- Th₃B₂N₃ (Cmmm): r2SCAN formation energy from the elements -1.42 eV/atom
- Rb₂TlSbO₄ (I4̄): r2SCAN formation energy from the elements -1.44 eV/atom
- Y₆Ru₅Ga (Immm): r2SCAN formation energy from the elements -0.39 eV/atom
- La₄Ag₃In₂ (C2/m): r2SCAN formation energy from the elements -0.42 eV/atom
- BaPd₂F₈ (C2/m): r2SCAN formation energy from the elements -2.18 eV/atom
- Sc₄ZnS₂ (Cmcm): r2SCAN formation energy from the elements -1.34 eV/atom
- Pr₅Rh₄Sn₁₀ (P4/mbm): r2SCAN formation energy from the elements -0.80 eV/atom
- BiCu₃Se₃ (R3̄): r2SCAN formation energy from the elements -0.19 eV/atom [expt.: BiCu3Se3 (phase not stated): formation enthalpy -155.9 kJ/mol (298 K, EMF)]
- Rb₃HSe₂O₈ (C2/m): r2SCAN formation energy from the elements -1.38 eV/atom
- CaTi₄O₈ (C2/m): r²SCAN+U formation energy from the elements -3.22 eV/atom
- Ca4Cu3Au (Pmm2): r2SCAN formation energy from the elements -0.30 eV/atom
- LaCeNiSe₄ (P2₁/m): r2SCAN formation energy from the elements -1.67 eV/atom